Computed values

Q: What does HSE06 give for an Ir1 Ru4(10-11) slab (space group #166) (slab thickness = 4.6 Å) (remark: doubtful: it includes the strain energy of another functional's geometry)?
A: The surface energy is 3.01 J/m².

Task: estimate the r2SCAN result for Ge2 Ta2 Ti1 (space group #127).
Answer: lattice constant a 6.744 Å, lattice constant c 3.567 Å, density 11.36 g/cm³, mean distance to the nearest neighbour 2.584 Å and shortest distance between two atoms 2.550 Å

Task: estimate the r2SCAN result for the (11-20) surface of BaNiCu2 (space group R3m) (8.3 Å film).
Answer: work function 2.74 eV

Task: estimate the HSE06 result for a Ba1 O6 Pt1 Ru1(11-20) slab (space group #149) (slab thickness = 7.9 Å) (remark: doubtful: it includes the strain energy of another functional's geometry).
Answer: surface energy 0.68 J/m²

Q: What does r2SCAN give for a neutral Mo vacancy (next to 5 S and 1 Te) in a sheet of Mo3S5Te (27-atom cell) (remark: doubtful)?
A: The work function is 5.06 eV.

Task: estimate the HSE06 result for a neutral Ga vacancy in GaAl2Sb3 (space group P2) (24-atom cell, from the pure elements) (remark: doubtful: it includes the strain energy of another functional's geometry).
Answer: formation energy 3.17 eV

Q: What does r2SCAN give for a neutral S-on-Mo antisite defect (SMo) (next to 4 S and 2 Se) in Mo3 Nb2 S7 Se3 (space group #8) (simulation box of 45 atoms)?
A: The density of states within about 0.4 eV of the Fermi level is 0.347 states/eV per atom.

Task: estimate the HSE06 result for ordered Sn0.5Ge0.5Te (space group #160).
Answer: calculated smallest direct gap 1.339 eV

Q: What does PBEsol give for a Na1 Rh1 Se2(11-20) slab (space group #166) (slab thickness = 9.4 Å)?
A: The surface energy is 0.91 J/m².

Q: What does LDA (VWN) give for a Mo1 Rh3 Zn2(101) slab (space group #123) (slab thickness = 10.9 Å)?
A: The calculated band gap is 0.00 eV.

Task: estimate the r²SCAN+D4 result for Bi substituting for Sb in Cu3SbTe4 (space group Pmn21) (1 in 4).
Answer: substitution energy -0.06 eV

Q: What does PBEsol+DMFT give for S1 V2 (space group #129)?
A: The largest lasting moment of a d shell in the paramagnet is 0.209 μB, the largest instantaneous moment of a d shell is 1.862 μB and the mass enhancement of the quasiparticles is 1.286.

Q: What does r²SCAN+rVV10+SOC give for In-site Mg (MgIn) in Au1 In1 La1 Zn2 (space group #119) (site fraction 1/5) (remark: doubtful: it includes the strain energy of another functional's geometry)?
A: The substitution energy is 0.43 eV.

Q: What does LDA give for Nb-site Bi (BiNb) (site 2 of 4) in N7 Nb4 Ta3 (space group #156) (doped with 25% bismuth)?
A: The calculated gap between filled and empty levels is 0.000 eV.

Task: estimate the HSE06 result for a Ca3 Co4 Ga2(001) slab (space group #12) (slab thickness = 7.7 Å) (remark: doubtful).
Answer: density of states within about 0.2 eV of the Fermi level 0.331 states/eV per atom and spin polarisation near the Fermi level 0.03 %

Q: What does PET-OMat-S (machine-learned potential) give for Fe2PtNi4 (space group Cm) (remark: without LO-TO splitting)?
A: The highest zone-center phonon frequency is 263 cm⁻¹.

Task: estimate the r²SCAN+D3(BJ)-ATM result for an Al2 Ti1 V1(100) slab (space group #139) (slab thickness = 5.8 Å) (remark: doubtful).
Answer: spin polarisation near the Fermi level -26.45 % and largest spin moment on one atom 2.065 μB

Q: What does PBEsol give for neutral H at an interstitial site (H_i) in Ir1 O1 Ti3 (space group #140) (simulation box of 30 atoms)?
A: The density of states within about 0.4 eV of the Fermi level is 0.806 states/eV per atom.

Task: estimate the HSE06 result for Cu1 F6 Rh1 (space group #163).
Answer: calculated widest gap near the Fermi level 2.400 eV, calculated gap between filled and empty levels 1.434 eV and largest spin moment on one atom 1.221 μB

Q: What does r2SCAN give for the (010) surface of SnGeBi2Se5 (space group Cm) (11.6 Å film)?
A: The ionization potential is 4.82 eV.

Task: estimate the PBEsol result for Na substituting for Ba in cubic perovskite BaMoO3 (space group Pm-3m) (25% Na).
Answer: density of states within about 0.4 eV of the Fermi level 0.334 states/eV per atom

Task: estimate the optB88-vdW result for a neutral vacant Sn site (VSn) (next to 4 Au and 2 Cu) in Au4 Cu1 In1 Sn6 (space group #1) (24-atom simulation cell, with respect to the elemental phases) (remark: doubtful: it includes the strain energy of another functional's geometry).
Answer: formation energy 0.89 eV

Task: estimate the HSE06 result for the (001) surface of NiZnAs (space group P4/nmm) (5.5 Å film).
Answer: work function 4.80 eV

Q: What does r2SCAN give for Ag8 Au2 Bi1 Sb3 Sn2 (space group #42)?
A: The formation energy is 0.11 eV per atom.

Task: estimate the r2SCAN result for a NiAs-type ScTe(11-20) slab (slab thickness = 18.2 Å).
Answer: mean distance to the nearest neighbour 2.906 Å, distance between the film's outermost nuclei 17.05 Å and shortest distance between two atoms 2.813 Å

Q: What does r²SCAN+rVV10 give for Cr substituting for Al in Mn2AlB2 MAB phase (space group Cmmm) (1 in 5) (remark: doubtful: it includes the strain energy of another functional's geometry)?
A: The substitution energy is 0.85 eV.

Task: estimate the mBEEF result for Si-site Sn (SnSi) in Ca1 Pt1 Si1 (space group #198) (site fraction 1/16) (remark: doubtful: it includes the strain energy of another functional's geometry).
Answer: substitution energy 0.60 eV

Task: estimate the r²SCAN+rVV10 result for a Co2 Ni2 Pt1(10-11) slab (space group #166) (slab thickness = 6.7 Å).
Answer: net magnetic moment 1.18 μB per atom

Task: estimate the LDA result for a Se3 Ta2(110) slab (space group #11) (slab thickness = 5.9 Å).
Answer: ionization potential 4.65 eV

Task: estimate the TASK result for a La3 Ni4 Si2(110) slab (space group #12) (slab thickness = 14.9 Å).
Answer: calculated band gap 0.00 eV

Q: What does PBEsol give for an Al1 La1 Mg1 Y1(110) slab (space group #216) (slab thickness = 5.3 Å)?
A: The density of states within about 0.2 eV of the Fermi level is 1.425 states/eV per atom.

Q: What does PET-OMat-S (machine-learned potential) give for Co1 Pd6 Sb1 (space group #123)?
A: The volume is 15.5 Å³ per atom.